[r²SCAN+SOC] ordered W0.5Mo0.5Pt (P4/mmm) (remark: doubtful: it includes the strain energy of another functional's geometry): E − E(Pmm2) = 68.68 meV per atom
[DFT (LDA)] L12 Au3Pd (Pm-3m) (remark: doubtful: it includes the strain energy of another functional's geometry): E − E(Pmm2) = -29.96 meV per atom